We ran DFT-r2SCAN on B-segregated Rh(111)/TiN(001) coincidence interface (area per solute 1.00 nm², supercell with 16:11 surface cells, rotation angle 4.3°, in-plane strains in TiN of 2.4% and -0.8%) (remark: not checked against measurements; an idealized interface, with no sites tried inside the TiN; the host has moments that may be an artifact) and found that its interstitial-solute segregation energy to the TiN fracture surface from bulk rhodium (negative for favorable segregation) is 1.87 eV. When N impurity at the Σ9 (114)[1-10] symmetric tilt grain boundary in face-centered cubic Rh (one segregated atom for every 1.23 nm² of boundary) is calculated with DFT-r2SCAN (remark: not checked against measurements; the host has moments that may be an artifact; the fracture surfaces are metastable), the ΔE_seg,FS from interstitial bulk Rh, minimum-energy site on either fracture surface, negative if bound is -2.49 eV.